Computed values

A Nb_Ta center in a sheet of S₄TaW (substitution level 1/6) was studied in DFT (r2SCAN), where its DOS within ~0.4 eV of EF equals 0.364 states/eV per atom.

Within DFT (r2SCAN), a neutral Hg vacancy in wurtzite HgTe (space group P63mc) (36-atom cell, Hg-rich) is found to have a formation energy of 1.52 eV.

The (11-20) surface of B2AsSb (space group P3m1) (5.3 Å film) was studied in DFT (PBE), where its surface energy per unit area equals 1.04 J m-2.

Within rev-vdW-DF2, a sheet of Sn4S3Se5 (space group Pm) (1 layer) (remark: doubtful) is found to have an EA of 5.39 eV.

Within BLYP, α-cristobalite silica (space group P4₁2₁2) is found to have a calculated band gap of 5.53 eV. Experimentally, SiO2 (phase not stated) has a band gap of 8.8 eV.

Within DFT (PBEsol), a (112̄0)-oriented B₂NP surface (space group R3m) (thickness t = 4.3 Å) is found to have a mean nearest-neighbour (NN) spacing of 1.610 Å, a distance between the top and bottom atomic planes of the slab of 3.602 Å and a shortest nearest-neighbor distance of 1.447 Å.

Within SevenNet-0 (machine-learned potential), CNZr₂ (space group P4/nmm) is found to have a formation energy of -1.32 eV atom⁻¹.

Within DFT (PBE), Cl₆KPtRb (space group F4̄3m) is found to have a reciprocal of the direction-averaged inverse hole effective mass of 2.484 mₑ, a Hill-averaged shear modulus GH of 6.67 GPa, a polycrystalline Young's modulus (Hill) of 16.92 GPa, a highest phonon frequency at q = 0 for the cell used in the calculation of 326.1 1/cm, a mixing energy relative to K₂PtCl₆ and Rb₂PtCl₆ in the Fm3̄m structure of 1.203 meV atom⁻¹ and a VRH Poisson's ratio of 0.269.

A 2D sheet of S₈VWZr₂ was studied in DFT (PBEsol) (remark: not the ground state; doubtful), where its magnetic moment per atom equals 0.12 μ_B/atom.

Within DFT (r2SCAN), a Ru_Ir× center (site 2 of 2) in Ir₂O₈RuTi (space group Pmmm) (24 atoms per supercell) (remark: doubtful) is found to have a DOS within ~0.4 eV of EF of 0.356 states/eV per atom, a spin polarization around the Fermi energy of -23.54 %, a net magnetic moment of the simulation cell (spin only) of 2.86 μB and a maximum local spin moment of 0.981 μB.

Sb substituting for Te (site 1 of 4) in SnGe4SeTe4 (space group Cm) (1 in 12) was studied in DFT (PBEsol), where its unit-cell parameter a equals 7.125 Å, its lattice constant b equals 4.165 Å, its cell parameter along the c axis equals 17.48 Å, its mean dopant-site bond length (CN = 6) equals 2.865 Å and its relative change in volume per atom equals -1.465 %.

Within DFT (PBE), the (001) surface of TiVSi4 (space group P2/c) (8.1 Å film) is found to have a surface energy per unit area of 2.27 J m-2.

A (001) slab of periclase (magnesium oxide) (thickness t = 12.8 Å) was studied in PW91, where its valence band maximum below the vacuum level equals 5.28 eV. When MgO (Fm-3m) is measured, the ionisation energy is 9.1 eV (UPS).

a (112̄0)-oriented Cd₂Se₂Te₃Zn₃ surface (space group R3m) (thickness t = 4.4 Å) was studied in DFT (PBE), where its surface energy per unit area equals 0.16 J m-2.

Within DFT (PBE), O₆SnSr₂Ti (space group P4/mbm) is found to have an atomic volume of 13.0 Å³ per atom.

Pt₃S₂Se₄ (space group C2/m) was studied in r2SCAN+rVV10, where its DOS within ~0.4 eV of EF equals 0.123 states/eV per atom.